Calculated properties

In-P hydrolysis step in acidic wet etching of InP (modeled by the In(OH)2(H2O)-PH2 cluster) with aqueous H3O⁺, 4 further explicit waters, etchant at 1 mol/L, hydrolysis / LC-ωPBE-D3(BJ)/SMD//B3LYP-D4 (remark: this method missed its lab check; includes the metal's uptake of water; the metal may hold too few waters) / Gibbs free energy of the reactant complex relative to the separated reactants at 25 °C: -42.2 kJ mol⁻¹ / TS1 Gibbs energy minus the sum of the isolated reactant Gibbs energies (H transfer, T = 25 °C): 35.6 kJ mol⁻¹ / G(intermediate) − G(separated reactants) at 25 °C (bond intact, no new metal-bound group other than water): -27.0 kJ mol⁻¹ / Gibbs free energy change ΔG on going from the separated reactants to the second TS (In–P scission) at 25 °C: -9.2 kJ mol⁻¹ / relative free energy of the product complex (PC) at 25 °C, with the sum of the isolated reactants set to zero: -24.1 kJ mol⁻¹
MoCl5(a) → MoCl4(a) + Cl(a) on the Mo(321) surface with a preadsorbed hydrogen density of 10.8 atoms/nm², 1.11 nm² cell / harmonic transition-state theory on r2SCAN+rVV10//rev-vdW-DF2 (remark: the same calculation in rev-vdW-DF2 missed its lab check on clean surfaces' barriers; it may split as it lands; the saddle has no imaginary mode on a rigid slab; the layer rearranges into a higher form than its reference, and a lower one may exist; may be too fast, as any rise to the separated fragments isn't counted; further bonds break past the saddle) / log10(k_f/s⁻¹) at 200 °C: 9.9 / log10(k_f/s⁻¹) at 300 °C: 10.4 / log10(k_f/s⁻¹) at 400 °C: 10.7
gaseous NbF5(AsH3), name: (arsine)pentafluoroniobium / binary-encounter-Bethe (BEB) theory on G0W0 levels//ωB97X-D3(BJ) (remark: not checked against measurements) / total electron impact ionisation cross-section at 100 eV: 14.2 Å² / total electron impact ionisation cross-section at 200 eV: 12.5 Å² / total electron impact ionisation cross-section at 500 eV: 8.02 Å² / total electron impact ionisation cross-section at 1000 eV: 5.04 Å²
hydroxyl-covered (0001) face of hexagonal La2O3 with an areal density of 10.0 OH nm⁻², reaction OH* + H2O2 → OOH* + H2O (surface group's replacement), 1.20 nm² cell / ωB97M-V//r2SCAN+rVV10 (remark: not checked against measurements; a higher saddle may lie on the way; the barrier may be largely the molecule's release from another site; the product isn't quite the equation's) / activation barrier relative to the adsorbed state: 0.53 eV / E_TS relative to separated reactants: -0.67 eV / energy barrier of the reverse surface reaction, from adsorbed products: 0.01 eV / overall activation energy, largest rise from any state to a later one, with desorption included: 0.83 eV